Task: estimate the GGA-PBEsol result for L12 FePd3 (spins alternating (111) planes).
Answer: net spin moment 0.0 μB/atom
As measured, FePd3 (Cu3Au type, Pm-3m) has a saturation moment per atom of 1.1 μB (polycrystal, atomically ordered, extrapolated to 0 K, magnetisation).

Task: estimate the GGA-PBEsol result for cubic Pb2AlNbO6 (Fm-3m) (remark: doubtful: two programs disagree under PBEsol).
Answer: min. optical phonon freq. at Γ (imag. as negative) 17.83 1/cm

Task: estimate the HSE12s result for orthorhombic red lead (Pbam).
Answer: me* 0.47 m_e

Q: What does r²SCAN give for tetragonal strontium orthogermanate (I4/mmm)?
A: The bulk modulus B0 is 133 GPa.

Q: What does TASK give for Mg3BN3 (P4/mmm) (-2% biaxial strain in the (001) plane)?
A: The threshold energy for strong absorption (10 per micrometer) is 4.534 eV, the power reflection coefficient at 589 nm is 12.12 %, the optical constant n at 589 nm is 2.060, the optical constant k at λ = 589 nm is 0.114, the optical constant n at 193 nm is 2.161 and the optical constant k at λ = 193 nm is 0.330.

Task: estimate the vdW-DF-C09 result for MgCd4SSe4 (R3m).
Answer: harmonic average of the effective mass of holes over crystal directions 0.265 m_e

Task: estimate the WC result for tetragonal ZnMnGe (P4/nmm) (on the lattice of MgMnGe).
Answer: net spin moment 0.7 μB/atom

Q: What does MACE-MPA-0 (machine-learned potential) give for tetragonal Sn3FeNi12 (P4/mmm)?
A: The formation energy is -0.2 eV/atom.

Q: What does HISS+SOC give for orthorhombic Y4Pt3Ga (Pmm2) (-2% biaxial strain in the (001) plane)?
A: The volume is 22 Å3/atom.

Task: estimate the GGA-PBEsol result for rhombohedral Ge2Si9C5 (R3m).
Answer: volume 14 Å3/atom

Q: What does r²SCAN give for Y3Co7Ni2 (R-3m) (remark: doubtful)?
A: The formation energy is -0.2 eV/atom.

Task: estimate the HSE result for trigonal RbCrS2O8 (P-3) (+2.4% shear strain between [0001] and [1-100]) (remark: doubtful).
Answer: me* 7.32 m_e